nickel selenide Ni₂Se (Cmcm) by r2SCAN+rVV10 (remark: the magnetic order is undecided) -> magnetization M 0.00 μB per atom
silver(III) oxide (Fdd2) by r2SCAN -> magnetization M 0.00 μB per atom
NpTe3 (Cmcm) by r2SCAN+rVV10 -> magnetization M 0.00 μB per atom
magnesium cadmium oxide MgCd₂O₃ (P3̄m1) by HSEsol -> magnetization M 0.00 μB per atom
BaAl₂Sb₂O₇ (R32) by r2SCAN+rVV10 -> magnetization M 0.00 μB per atom
SrSnO3 (R-3) by r2SCAN -> magnetization M 0.00 μB per atom
ScSbSe₃ (P2₁/m) by r2SCAN+D4 -> magnetization M 0.00 μB per atom
cadmium indium bromide CdInBr₃ (Pnma) by r2SCAN -> magnetization M 0.00 μB per atom
thallium arsenide TlAs (P4/nmm) by r2SCAN+rVV10 -> magnetization M 0.00 μB per atom
titanium sulfide Ti₃S (Cmcm) by r2SCAN -> magnetization M 0.00 μB per atom
hexagonal zinc indium sulfide (P6₃mc) by r2SCAN+rVV10 -> magnetization M 0.00 μB per atom
manganese cobalt gallium arsenide Mn₄Co₈Ga₃As (R3̄m) by r2SCAN (remark: the magnetic order is undecided) -> magnetization M 1.17 μB per atom
LiY27B53 (P-6m2) by PBEsol -> magnetization M 0.00 μB per atom
rutile ZnF2 (P42/mnm) by r2SCAN -> magnetization M 0.00 μB per atom
nickel germanide Ni₅Ge₃ (C2/c) by r2SCAN -> magnetization M 0.00 μB per atom
ordered ZnTe₀.₂₅S₀.₇₅ (Pmm2) by HSE06+D3 -> magnetization M 0.00 μB per atom